r²SCAN+U run on Cr(SO4)F (C2/c) finished: one-dimensional r.m.s. amplitude of vibration of chromium atoms at 298 K = 0.066 Å, one-dimensional r.m.s. amplitude of vibration of sulfur atoms at 298 K = 0.067 Å, one-dimensional r.m.s. amplitude of vibration of oxygen atoms at 298 K = 0.099 Å, one-dimensional r.m.s. amplitude of vibration of fluorine atoms at 298 K = 0.098 Å